Computed values

PBEsol ΔSCF on r2SCAN+rVV10 geometries gives a surface Ni atom (bonded to 4 Si, and to N of the adsorbate; 0.2 Å above the adsorbate-free surface's top heavy atom) beside intact adsorbed NF3 on bare Pnma-NiSi(010) (shortest cell edge along b) (adsorbed at a surface density of 0.89 × 10¹⁴ per cm²) (remark: its lab check passed, but had no case like this; the thin slab distorts; the surface is metastable, as it has a lower form; its calibration, in a metal, may not carry over; at best metastable, as a reacted form is lower) a Ni 2p3/2 binding energy (referenced to the Fermi level, calibrated to one measured line) of 853.00 eV.
RPBE ΔSCF on r2SCAN+rVV10 geometries predicts that a surface Ni atom (bonded to 6 Al and 3 Ni, and to S of the adsorbate; 0.1 Å above the adsorbate-free surface's top heavy atom) beside reacted SF6 (split into F3S (on Ni) and 3 × F (on Al)) on bare, unpassivated (110) NiAl (adsorbed at a surface density of 1.08 × 10¹⁴ per cm²) (remark: its lab check passed, but had no case like this; other products may be lower) has a Ni 2p3/2 binding energy (referenced to the Fermi level, calibrated to one measured line) of 853.73 eV and a Ni 2p3/2 CLS relative to the substrate component of 0.86 eV.